Calculations on the aqueous cleavage of the Si-Si bond of SiH(SiH3)F-SiH3 (a cluster model of silicon) by OH⁻ (3 further explicit waters, etchant at 1 mol/L, associative path) with LC-ωPBE-D3(BJ)/SMD//B3LYP-D4 (remark: this method missed its lab check; the change with temperature is unreliable; rough, as its top isn't a saddle) yield a log10 of the reaction rate per bond in 1/s from the Eyring equation at 80 °C with 1 M etchant of 5.7.

With r2SCAN-D4/SMD//B3LYP-D4, we obtain for the splitting of the silicon–chlorine bond of SiH(SiH$_3$)$_2$–Cl (a cluster mimicking silicon etched with a halogen) by HF$_2$⁻ in water (3 added explicit waters, c(etchant) = 1 mol/L, along the associative path) (remark: this method missed its lab check; the change with temperature is unreliable; rough, as its top isn't a saddle) a log10 of the reaction rate per bond in 1/s from the Eyring equation at 80 °C with 1 M etchant of 6.8.

With r2SCAN-D4/SMD//B3LYP-D4, we obtain for the aqueous cleavage of the Si-O bond of Si(OH)3-OSi(OH)3 (a cluster model of SiO2) by acid hydrolysis with H3O⁺ (4 further explicit waters, etchant at 1 mol/L, associative path) (remark: this method missed its lab check; the change with temperature is unreliable; probably too high, as the hydronium must stay beside the bond) a log10 of the reaction rate per bond in 1/s from the Eyring equation at 80 °C with 1 M etchant of -0.3 and a log10 of the reaction rate per bond in 1/s from the Eyring equation at 160 °C with 1 M etchant of 0.1.

Calculations on Si–Si backbond rupture by HF in an aqueous medium at a Si(100) site modeled as SiF$_2$-Si on an edge of a Si10 cage with H termination (3 added explicit waters, c(etchant) = 1 mol/L, along the associative path) with ωB97M-V/C-PCM//B3LYP-D4 (remark: this method missed its lab check; the change with temperature is unreliable; B3LYP-D4 and ωB97M-V disagree, so the saddle may be misplaced) yield a log10 of the reaction rate per bond in 1/s from the Eyring equation at 80 °C with 1 M etchant of 0.5.